Formula & Case & Theory & Density of states within about 0.4 eV of the Fermi level [states/eV per atom] \\
\hline
MAX-phase Ta$_2$GaC & Cl-for-C substitution, on 1 of 8 sublattice sites & DFT-PBEsol & 0.376 \\